First-principles data

the gas-to-solid reaction forming one W(s) from WBr5(g) and 5/2 CH3CH(CH3)OH(g), with 5/2 CH3C(CH3)O(g) and 5 HBr(g) as by-products was studied in ωB97M(2) with measured sublimation enthalpies (remark: the same calculation in ωB97M-V missed its lab check), where its reaction enthalpy at 298 K equals 2.19 eV.
Within CCSD(T) with measured sublimation enthalpies and rev-vdW-DF2's formation energy of the solid, the deposition of MoSi<sub>2</sub>(s) from MoBr<sub>4</sub>(g) and 12 SiH<sub>2</sub>Cl<sub>2</sub>(g), releasing 8 SiHCl<sub>3</sub>(g), 2 SiBr<sub>2</sub>(g) and 8 H<sub>2</sub>(g) is found to have a reaction enthalpy at 298 K of -2.48 eV.
the formation of solid iridium from Ir(CH<sub>2</sub>CHCH<sub>2</sub>)(CO)<sub>3</sub>(g) and 9 H<sub>2</sub>O(g) with release of 6 CO<sub>2</sub>(g) and 23/2 H<sub>2</sub>(g) was studied in ωB97M(2) with measured sublimation enthalpies (remark: the same calculation in ωB97M-V missed its lab check), where its reaction enthalpy at 298 K equals 2.63 eV.
Within CCSD(T) with measured sublimation enthalpies and rev-vdW-DF2's formation energy of the solid, the reaction Sc(Me-amd)Cp2(g) + 3 Al(CH3)3(g) → Al3Sc(s) + 21/5 CpH(g) + 2 HCN(g) + 47/5 H2(g) (Me-amd: N,N'-dimethylacetamidinate) is found to have a reaction enthalpy at 298 K of 10.14 eV.